Computed values

Ba6TeS5 (space group C2/m) by r2SCAN+rVV10 => effective mass m_n* for electrons 9° away from [10−1] 0.43 m0, effective mass m_n* for electrons 9° away from [101] 0.44 m0, electron effective mass along [010] 0.45 m0
Y6Ge2BiTe3 (space group C2/m) by r2SCAN+rVV10 => centroid of the occupied Bi 6s PDOS (E_F = 0) -11.30 eV, number of 6p electrons per bismuth atom in filled states 3.8, centroid of the occupied Bi 6p PDOS (E_F = 0) -2.66 eV, number of 5s electrons per tellurium atom in filled states 1.7, centroid of the occupied Te 5s PDOS (E_F = 0) -12.29 eV, number of 5p electrons per tellurium atom in filled states 4.6
C4H8F2O6Pb2S2 (space group C2/c) by r2SCAN+rVV10 => number of 2p electrons per fluorine atom in filled states 5.6, centroid of the occupied F 2p PDOS (E_VBM = 0) -3.00 eV
K2Pb(BO3)2 (space group R-3m) by DFT-r2SCAN => formation energy per atom -2.03 eV per atom
CsMgAuS2 (space group Cmme) by r2SCAN+rVV10 => shear modulus μ 13.1 GPa, Young's modulus 34.0 GPa, Poisson coefficient 0.30, ρ_calc 5.24 g/cm^3, hydrostatic bulk modulus 27.8 GPa, A_U 0.85
YPdAl6 (space group P4/mmm) by DFT-r2SCAN => unscreened Drude plasma frequency ħω_p 4.27 eV, first (lowest) plasmon energy 15.16 eV, plasmonic figure of merit −ε′/ε″ at 633 nm 0.06, absorptance averaged over the solar spectrum in the opaque limit 39 %, visible light transmittance of a 10 nm film 17 %, width of the photon-energy range with hyperbolic dispersion 0.00 eV
Y3V2N6 (space group I4/mmm) by DFT-r2SCAN => EFG tensor eigenvalue V_zz for V 6.50 ×10²¹ V/m², V quadrupolar asymmetry parameter η_Q 0.00, unsigned quadrupole coupling constant (QCC) of V 8.17 MHz, highest V NQR frequency 1.75 MHz
Ca2PtSi (space group Amm2) by DFT-r2SCAN => DOS at the Fermi level (SOC included) 0.52 per eV per atom, binding energy per atom relative to free atoms (SOC included) 4.33 eV per atom